| formula | system | theory | remark | lg θ$_{eq}$ for molecular adsorption at 250 °C, with no reactions considered |
|---|---|---|---|---|
| (110)-oriented silicon terminated with one hydrogen per topmost surface atom | SiH3Cl adsorbed, 1.25 nm² periodic slab, gas held at 10 Pa | transition-state theory on r2SCAN+rVV10 | not checked against measurements | -9.3 |